Calculated properties

substitutional Pd impurity at a lattice site 4.4 Å beneath the (111) surface of Ir by rev-vdW-DF2 => z(Pd) − z(top atoms of clean surface) -4.40 Å, off-centre displacement of the palladium atom 0.01 Å, nearest Pd–Ir separation 2.75 Å, Bader charge of the palladium atom 0.01 e, max. host atom displacement 0.02 Å